DFT results

compound & space group & case & method & remark & result \\
\hline
ZnSc$_2$Sb$_4$ & No. 115 & - & PBEsol & - & volume 23.4 Å³ per atom \\
Cu$_4$AuIr & No. 47 & - & PET-OMat-S (machine-learned potential) & without LO-TO splitting & highest zone-center phonon frequency 218 cm⁻¹ \\
Pt$_5$Pd & No. 12 & under uniaxial strain of -1.5% in the [010] direction & CHGNet 0.3.0 (machine-learned potential) & - & volume 15.6 Å³ per atom \\
CuMo8 & I4/mmm & - & HSE06 & - & density of states within about 0.2 eV of the Fermi level 0.585 states/eV per atom \\
CuBaSO & No. 47 & under uniaxial strain of -1.5% in the [001] direction & r2SCAN & - & longest distance from S to its first shell of neighbours 2.193 Å \\
GaIn$_4$Au$_3$Ba$_2$ & No. 115 & - & PBEsol & - & density of states within about 0.2 eV of the Fermi level 0.531 states/eV per atom \\
MnSn$_2$Se$_3$S$_3$ & No. 8 & biaxially strained by +0.5% in the (001) plane & HISS & - & calculated band gap 0.21 eV \\
Au2CuAlTe4 & Aem2 & - & HSE06 & - & density of states within about 0.4 eV of the Fermi level 0.454 states/eV per atom \\
Mo$_2$WSe$_6$ & No. 187 & biaxially strained by -3% in the (0001) plane & HSE06+D3 & - & lattice constant a 3.166 Å; lattice constant c 20.48 Å; density 7.937 g/cm³; mean distance to the nearest neighbour 2.491 Å; shortest distance from W to its first shell of neighbours 2.497 Å; longest distance from W to its first shell of neighbours 2.497 Å \\
Sc5SiS4 & I4/m & - & BLYP & - & formation energy -1.80 eV per atom \\
Zr$_2$Ba$_2$S$_5$ & No. 123 & - & HSE06 & doubtful: it includes the strain energy of another functional's geometry & formation energy -1.90 eV per atom \\
TiSc$_2$O & No. 194 & - & WC & - & density of states within about 0.2 eV of the Fermi level 0.896 states/eV per atom \\